Computed values

When Ag3Zr2F14 (space group P-1) is calculated with r2SCAN shifted to the HSE06 gap, the photon energy at which the direct absorption coefficient reaches 1 μm⁻¹ is 2.99 eV, the calculated absorption edge offset above Eg is 0.09 eV, the photon energy at which the direct absorption coefficient reaches 10 μm⁻¹ is 3.11 eV, the optical absorption coefficient for vertical transitions at a wavelength of 589 nm is 0.00 per μm and the limiting efficiency of a 0.5-micrometre-thick solar cell based on the direct absorption spectrum is 4.7 %. When Ag3Au12Zn (space group P4/mmm, #123) is calculated with r2SCAN, the interband contribution to ε2 at 0.5 eV is 85, the interband contribution to ε2 at 0.75 eV is 23, the interband contribution to ε2 at 1 eV is 10, the interband contribution to ε2 at 1.25 eV is 5.9, the interband contribution to ε2 at 1.5 eV is 4.0 and the interband contribution to ε2 at 2 eV is 2.0. When Sr2SnSb4 (space group P-4m2, #115) is calculated with r2SCAN+rVV10, the real permittivity ε′ at 633 nm is 4.3 and the imaginary part of the dielectric constant at a wavelength of 633 nm is 9.2. We ran r2SCAN on FeRh3 (space group I4/mmm, #139) and found that its compression modulus is 244 GPa.